Simulation summary

At the SCAN+rVV10 level, a Cu-for-Co substitution in CrCoPt2 (P4/mmm) (1 in 8) shows a D(E) averaged from about 0.4 eV below to about 0.4 eV above EF of 0.777 states/eV per atom, an electron spin polarization in an energy window around EF of 20.15 %, a net μ_spin per cell of 40.02 μ_B and a largest single-site spin moment (m_max) of 3.103 μ_B. At the vdW-DF3-opt1 level, Se substituting for N in delta′-NbN (P63/mmc) (1 in 18) shows a D(E) averaged from about 0.4 eV below to about 0.4 eV above EF of 0.239 states/eV per atom. According to rMS-RPBEl, Tl substituting for In in InCrO2 (R-3m) (1 in 7) has a D(E) averaged from about 0.4 eV below to about 0.4 eV above EF of 0.246 states/eV per atom, an electron spin polarization in an energy window around EF of 63.82 %, a net μ_spin per cell of 20.14 μ_B and a largest single-site spin moment (m_max) of 2.849 μ_B. According to DFT-LDA, CsNaCd2Sb2 (P-3m1) has a D(E) averaged from about 0.4 eV below to about 0.4 eV above EF of 0.154 states/eV per atom. At the rMS-RPBEl level, a neutral vacancy on the Ti sublattice in Ti2Au (I4/mmm) (27-atom cell) shows a D(E) averaged from about 0.4 eV below to about 0.4 eV above EF of 0.830 states/eV per atom. According to r2SCAN meta-GGA, ZrFeNi2Pd2 (Imm2) has a D(E) averaged from about 0.4 eV below to about 0.4 eV above EF of 0.805 states/eV per atom, an electron spin polarization in an energy window around EF of -53.59 % and a largest single-site spin moment (m_max) of 3.141 μ_B. At the r2SCAN+rVV10 level, Ni5Cu6 (C2/m) shows a D(E) averaged from about 0.4 eV below to about 0.4 eV above EF of 1.122 states/eV per atom. According to r2SCAN meta-GGA, the Ni2Se3 (0001) surface (R-3c) (10.4 Å film) has a D(E) averaged from about 0.4 eV below to about 0.4 eV above EF of 0.615 states/eV per atom. At the HSE06+D3(BJ) level, neutral Ta on the Zr site in ZrTaSeTe3 (P3m1) (24-atom cell) shows a D(E) averaged from about 0.4 eV below to about 0.4 eV above EF of 0.403 states/eV per atom. At the r2SCAN meta-GGA level, an Y-for-La substitution in LaCo2BP (I4mm) (1 in 5) shows a D(E) averaged from about 0.4 eV below to about 0.4 eV above EF of 0.549 states/eV per atom. According to HSE06 hybrid DFT, a Hf-for-Nb substitution (site 1 of 5) in Nb5V3C3N5 (P3m1) (5% Hf) (remark: doubtful: the cell isn't fully relaxed) has a D(E) averaged from about 0.4 eV below to about 0.4 eV above EF of 0.381 states/eV per atom. At the r2SCAN meta-GGA level, neutral Sn on the Mg site (14-fold site) in BaMg6Sn2 (P4/mmm) (36-atom cell) shows a D(E) averaged from about 0.4 eV below to about 0.4 eV above EF of 0.317 states/eV per atom. According to rev-vdW-DF2, BaZnGe (Cmcm) has a D(E) averaged from about 0.4 eV below to about 0.4 eV above EF of 0.421 states/eV per atom. At the DFT-LDA level, a Cl-for-S substitution (site 3 of 4) in Pt4S4Se3Te (Pm) (1 in 8) shows a D(E) averaged from about 0.4 eV below to about 0.4 eV above EF of 0.275 states/eV per atom. According to HSE06 hybrid DFT, TiSi2NbC4 (P3m1) has a D(E) averaged from about 0.4 eV below to about 0.4 eV above EF of 0.212 states/eV per atom. According to DFT (PBEsol), a neutral vacancy on the Ag sublattice (4-fold site) in Ba2Ag3In4Ga (P-4m2) (30-atom cell) (remark: doubtful: it relaxed to a cell whose proportions differ from the given one's by over 8%) has a D(E) averaged from about 0.4 eV below to about 0.4 eV above EF of 0.532 states/eV per atom. At the HSE06 hybrid DFT level, Y2CuZnAs2O2 (P-4m2) shows a D(E) averaged from about 0.4 eV below to about 0.4 eV above EF of 0.150 states/eV per atom. At the DFT (PBEsol) level, Te substituting for As (site 1 of 2) in Sc6P2As3Sb (P-1) (1 in 9) shows a D(E) averaged from about 0.4 eV below to about 0.4 eV above EF of 0.181 states/eV per atom. According to r2SCAN meta-GGA, NbFeIr2 (P4/mmm) has a D(E) averaged from about 0.4 eV below to about 0.4 eV above EF of 0.662 states/eV per atom, an electron spin polarization in an energy window around EF of -26.72 % and a largest single-site spin moment (m_max) of 2.850 μ_B. According to r2SCAN meta-GGA, an Ag-for-Rh substitution (6-fold site) in Yb4Rh7Sb6 (Im-3m) (1 in 14) (remark: doubtful) has a D(E) averaged from about 0.4 eV below to about 0.4 eV above EF of 3.833 states/eV per atom. According to HSE06 hybrid DFT, a Zr-for-Nb substitution in TaNb2W4Mo (Pmmm) (1 in 8) has a D(E) averaged from about 0.4 eV below to about 0.4 eV above EF of 0.484 states/eV per atom. At the HSE06 hybrid DFT level, Ta4V4Fe3Co (P4/nbm) (remark: doubtful: the cell isn't fully relaxed) shows a D(E) averaged from about 0.4 eV below to about 0.4 eV above EF of 0.710 states/eV per atom and a ΔE_mix vs. P4/nbm TaVCo and P4/nbm TaVFe of -1.566 meV atom⁻¹. According to HSE03, a Zn-for-Ga substitution (site 2 of 2) in Sc9Ga3O2 (P-3m1) (1 in 6) has a D(E) averaged from about 0.4 eV below to about 0.4 eV above EF of 0.748 states/eV per atom. According to DFT (PBEsol), neutral Al on the Ru site (14-fold site) in Ru3PtAl4 (R-3m) (32-atom cell) has a D(E) averaged from about 0.4 eV below to about 0.4 eV above EF of 0.242 states/eV per atom. At the vdW-DF3-opt2 level, a Hg-for-In substitution (site 3 of 3) in Ba2AuIn4Ge3 (P-4m2) (25% Hg) shows a D(E) averaged from about 0.4 eV below to about 0.4 eV above EF of 0.435 states/eV per atom. According to WC, a neutral vacancy on the Mg sublattice in BaMg2LaCo (P4/mmm) (30-atom cell) has a D(E) averaged from about 0.4 eV below to about 0.4 eV above EF of 0.798 states/eV per atom. According to DFT (PBEsol), In substituting for Zn (site 2 of 3) in Y6Zn5Sn (C2/m) (1 in 10) has a D(E) averaged from about 0.4 eV below to about 0.4 eV above EF of 0.735 states/eV per atom. According to r2SCAN meta-GGA, a Zn-for-In substitution (10-fold site) in BaIr2In9 (P6/mmm) (1 in 18) has a D(E) averaged from about 0.4 eV below to about 0.4 eV above EF of 0.205 states/eV per atom. At the DFT (PBEsol) level, Sc substituting for Zr (next to 1 Al, 12 Ni and 3 Zr) in Zr3Ni8Al (Cm) (1 in 9) shows a D(E) averaged from about 0.4 eV below to about 0.4 eV above EF of 0.772 states/eV per atom. According to r2SCAN meta-GGA, a neutral N interstitial in La2Pt2Pd4B (I4/mmm) (36-atom cell) has a D(E) averaged from about 0.4 eV below to about 0.4 eV above EF of 0.281 states/eV per atom. According to HSE06 hybrid DFT, a neutral vacancy on the Bi sublattice (next to 8 Bi and 4 La) in CaLaBi6 (P4/mmm) (32-atom cell) has a D(E) averaged from about 0.4 eV below to about 0.4 eV above EF of 0.500 states/eV per atom. According to r2SCAN meta-GGA, a neutral Hf vacancy in Mg2HfGa5 (P-1) (32-atom cell) has a D(E) averaged from about 0.4 eV below to about 0.4 eV above EF of 0.344 states/eV per atom.